compound	case	theory	remark	result
initially bare W(110), after adding 14.2 O per nm²	one impact of a neutral 15 eV Ar atom, incident along the normal, aimed at a point 0.1 Å from the highest atom, which is O, on a line that passes 0.11 Å from O 1.2 Å above the top and 1.60 Å from W at the top, slab at 0 K	r2SCAN molecular dynamics	one trajectory, not a mean	largest depth attained by Ar along the inward normal from the uppermost host atom (negative above it) -2.13 Å; closest-approach distance r_min of the projectile to any oxygen atom 1.69 Å; closest-approach distance r_min of the projectile to any tungsten atom 2.72 Å; largest recoil energy imparted to any one tungsten atom of the target 1.90 eV; largest recoil energy imparted to any one oxygen atom of the target 4.51 eV
Si(100)-(2×1):Br with one Br per dimer Si atom	one impact of a neutral 75 eV Ar atom, 0° incidence, targeted 0.1 Å from the center of the widest gap between the uppermost atoms, passing 1.90 Å from Si at −1.2 Å and 0.15 Å from Si at −2.5 Å relative to the top, 0 K slab	RPBE molecular dynamics	not checked against measurements; one trajectory, not a mean	largest depth attained by Ar along the inward normal from the uppermost host atom (negative above it) 4.05 Å; maximum recoil energy E_R,max over slab atoms 61.02 eV
hydroxylated monoclinic HfO₂(1̄11) with 2.3 terminal OH and 2.3 bridging OH per nm²	one impact of a neutral 25 eV Ar atom, incident at 0° to the surface normal, trajectory 0.89 Å and 1.97 Å from two O atoms at depths of 1.8 Å and 1.3 Å below the top respectively, 0 K slab	r2SCAN molecular dynamics	one trajectory, not a mean	largest depth attained by Ar along the inward normal from the uppermost host atom (negative above it) 1.16 Å; closest-approach distance r_min of the projectile to any hydrogen atom 2.47 Å; closest-approach distance r_min of the projectile to any hafnium atom 1.83 Å; closest-approach distance r_min of the projectile to any oxygen atom 1.74 Å
structurally rearranged model of a-Si₃N₄ with F and NH species	one impact of a neutral 15 eV Ar atom, θ_i = 0°, aim point 0.1 Å off the centre of the largest gap between the top atoms, impact parameters 0.24 Å to H (1.7 Å below the top) and 0.37 Å to N (2.5 Å below the top), T = 0 K	r2SCAN molecular dynamics	one trajectory, not a mean; a learned potential made the glass	largest depth attained by Ar along the inward normal from the uppermost host atom (negative above it) 1.93 Å; closest-approach distance r_min of the projectile to any fluorine atom 2.28 Å; closest-approach distance r_min of the projectile to any hydrogen atom 1.63 Å; closest-approach distance r_min of the projectile to any nitrogen atom 1.96 Å; closest-approach distance r_min of the projectile to any silicon atom 2.42 Å